First-principles data

Mg substituting for Ti in TiCu2 (space group P6/mmm) (1 in 9) was studied in hybrid DFT (HSE06), where its substitution energy E_sub equals 0.74 eV.
A Mo(W) center in TaW2 (space group I4/mmm, No. 139) (1/18 substitution) was studied in r2SCAN+SOC (remark: doubtful: it includes the strain energy of another functional's geometry), where its substitution energy E_sub equals -0.11 eV.
Ge substituting for As in Pd5CuAs (space group P4/mmm) (1 in 4) was studied in SevenNet-l3i5 (machine-learned potential), where its substitution energy E_sub equals -0.06 eV.
A Si(Al) center in AlPd2Y (space group P63/mmc, No. 194) (1/8 substitution) was studied in r2SCAN+rVV10, where its substitution energy E_sub equals 0.17 eV.
Within DFT (r2SCAN), a Bi(Si) center in wadsleyite (dimagnesium silicate) (1/4 substitution) is found to have a substitution energy E_sub of 7.53 eV.
Within DFT (r2SCAN), a Li(Mg) center (site 3 of 3) in AlMg2Pt3 (space group Cmmm, No. 65) (1/12 substitution) is found to have a substitution energy E_sub of 0.27 eV.
A Ge(In) center in ordered Sc0.75In0.25N (space group I4/mmm, No. 139) (1/4 substitution) was studied in PET-OMat-S (machine-learned potential), where its substitution energy E_sub equals 0.65 eV.
Within DFT (r2SCAN), a Pb(Pt) center in Co2Fe2Ni7Pt (space group P4/mmm, No. 123) (1/4 substitution) is found to have a substitution energy E_sub of 1.24 eV.